Computed values

Ac₃IO₄ in P4/mmm, Te(I), site fraction 1/4
functional: MS1
total magnetic moment per cell: 1 μ_B
maximum local spin moment: 0.258 μ_B